DFT results

Within r2SCAN+SOC, a neutral vanadium-on-Ge antisite in V$_6$WGe (Pm-3) (32-atom cell, from the pure elements) (remark: doubtful: it includes the strain energy of another functional's geometry) is found to have a formation energy of 1.53 eV.

Within DFT-PBEsol, a neutral Hg interstitial in CdHg6Te7 (P1) (28-atom cell, from the pure elements) is found to have a formation energy of 1.28 eV.

A neutral Pt monovacancy (site 2 of 3) in Mg$_3$RhPt$_2$ (P-3m1) (48-atom cell, from the pure elements) was studied in BLYP (remark: doubtful: it includes the strain energy of another functional's geometry), where its formation energy equals 1.41 eV.

Within MACE-MPA-0 (machine-learned potential), a neutral H interstitial in RbO8 (P4/mmm) (36-atom cell, O-rich) (remark: doubtful: it includes the strain energy of another functional's geometry) is found to have a formation energy of 1.23 eV.

A neutral S monovacancy (site 1 of 3) in a sheet of ordered HfS$_{1.5}$Te$_{0.5}$ (36-atom cell, from the pure elements) was studied in r2SCAN+SOC (remark: doubtful: it includes the strain energy of another functional's geometry), where its formation energy equals 4.16 eV.

A neutral Mg monovacancy (next to 12 Mg) in Mg$_{14}$InBi (P-6m2) (48-atom cell, from the pure elements) was studied in PET-OMat-S (machine-learned potential), where its formation energy equals 0.78 eV.

Within r2SCAN+SOC, a neutral Rh monovacancy (site 1 of 2) in Rh$_3$Cu (I4/mmm) (32-atom cell, Cu-rich) is found to have a formation energy of 2.30 eV.

Within DFT-r2SCAN, a neutral W-on-Mo antisite in W$_2$MoN$_3$ (C2) (36-atom cell, from the pure elements) is found to have a formation energy of 0.58 eV.

Within DFT-HSE06, a neutral Cu vacancy in AgCu2Al4 (R-3m) (28-atom cell, from the pure elements) (remark: doubtful: it includes the strain energy of another functional's geometry) is found to have a formation energy of 0.90 eV.

A neutral La-on-Ga antisite (next to 7 Ga, 1 La and 6 Zn) in LaZn$_5$Ga$_7$ (C2) (26-atom cell, from the pure elements) was studied in r2SCAN+SOC, where its formation energy equals -0.29 eV.

Within DFT-HSE06, a neutral I-on-Cu antisite in Cu$_2$ZnI$_4$ (I-42m) (35-atom cell, from the pure elements) (remark: doubtful: it includes the strain energy of another functional's geometry) is found to have a formation energy of 1.91 eV.

A neutral Rh monovacancy in Ba$_3$Rh$_2$O$_7$ (I4/mmm) (24-atom cell, from the pure elements) was studied in DFT-HSE06 (remark: doubtful: it includes the strain energy of another functional's geometry), where its formation energy equals 3.92 eV.

Within OFR2, a neutral Ta monovacancy (next to 4 Ta and 12 V) in Ta$_3$V$_8$Au (P3m1) (36-atom cell, from the pure elements) (remark: doubtful: it includes the strain energy of another functional's geometry) is found to have a formation energy of 5.79 eV.

Neutral interstitial Cr in SrCr$_2$As$_2$ (I4/mmm) (25-atom cell, from the pure elements) was studied in r2SCAN+rVV10 (remark: not the ground state; doubtful: it includes the strain energy of another functional's geometry), where its formation energy equals 2.31 eV.

Within OFR2, a neutral Si-on-Ge antisite in Zn2GeSiN4 (Pm) (32-atom cell, from the pure elements) (remark: doubtful: it includes the strain energy of another functional's geometry) is found to have a formation energy of -2.07 eV.

Within DFT-PBEsol, a neutral Y-on-Rh antisite (site 2 of 3) in La$_2$YRh$_4$Sb$_3$ (P-4m2) (30-atom cell, from the pure elements) is found to have a formation energy of 0.47 eV.

Within AM05, neutral interstitial Sr in Sr$_4$N$_2$BrI (R-3m) (32-atom cell, from the pure elements) (remark: doubtful: it includes the strain energy of another functional's geometry) is found to have a formation energy of 4.66 eV.

A neutral Al monovacancy (10-fold site) in CaFe$_4$Al$_8$ (I4/mmm) (26-atom cell, from the pure elements) was studied in DFT-PBEsol (remark: doubtful: it relaxed to a cell whose proportions differ from the given one's by over 8%), where its formation energy equals 2.60 eV.

A neutral N monovacancy (site 2 of 3) in ScGa$_3$Al$_2$N$_6$ (P-4m2) (48-atom cell, from the pure elements) was studied in DFT-HSE06 (remark: doubtful: it includes the strain energy of another functional's geometry), where its formation energy equals 4.97 eV.

Within DFT-PBEsol, a neutral In-on-Zn antisite (InZn) in tetragonal Rh4NiZnIn2 (P4/mmm) (32-atom cell, chemical potentials of the pure elements) is found to have a formation energy of 0.04 eV.

A neutral Te-on-S antisite in Ca3STe2 (P63/mmc) (36-atom cell, from the pure elements) was studied in DFT-PBEsol, where its formation energy equals 0.80 eV.

Within DFT-PBEsol, a neutral Nb monovacancy (site 1 of 2) in TiNb$_2$WAl$_{12}$ (Cmm2) (48-atom cell, from the pure elements) is found to have a formation energy of 2.52 eV.

Neutral interstitial Fe in ZrFe$_3$Ge$_2$ (P6$_3$/mmc) (36-atom cell, from the pure elements) was studied in mBEEF (remark: doubtful: it includes the strain energy of another functional's geometry), where its formation energy equals 0.00 eV.

Within DFT-HSE06, a neutral La vacancy in LaPd4Ag2 (I4/mmm) (28-atom cell, from the pure elements) (remark: doubtful: it includes the strain energy of another functional's geometry) is found to have a formation energy of 5.33 eV.